Calculated properties

Crystal & Space group & Theory & Remark & Result \\
\hline
orthorhombic CsSCN & #62 & PBE0 & from a calculation that gave no moduli & elastic modulus C11 17.5 GPa; elastic modulus C12 4.6 GPa; elastic modulus C13 11.1 GPa; elastic modulus C33 21.0 GPa; elastic modulus C44 0.4 GPa; elastic modulus C66 1.9 GPa \\
tetragonal Cr₅Ge₃ & #140 & LDA & - & total magnetic moment per atom 0.00 Bohr magnetons per atom \\